* Ge3Pd2Pt2Si in I4mm, No. 107: DFT (LDA) (remark: doubtful: it includes the strain energy of another functional's geometry) formation energy referenced to the I4mm phases of Pd4SiGe3 and Pt4SiGe3 4.295 meV atom⁻¹